DFT results

crystal; symmetry; case; theory; remark; γ_surf [J/m²]
LiSbS; P2_1/m; (010) surface plane, t_film = 19.6 Å; r2SCAN; doubtful: the cells may differ in a second way, such as a distortion that only some of them made, so their differences needn't come from the stated change; 0.4